Calculated properties

According to DFT-r2SCAN, Sr6Ge2V3O16 in I4/mmm, tetragonal has a density of 5.67 g/cm³, an energy above competing phases of 69 meV/atom, a cohesive energy of 5.72 eV/atom and a states at Fermi level of 0.12 per eV per atom.
According to DFT-r2SCAN, Ni3Ge2 in Cmcm has a formation energy of -0.25 eV per atom.
At the DFT-r2SCAN level, YRhO3 in Pnma, orthorhombic shows a formation energy of -2.44 eV per atom.
At the DFT-HSE06 level, PaIrSn in F-43m, cubic shows a computed least direct gap of 1.08 eV and a computed band gap with spin-orbit coupling of 0.66 eV.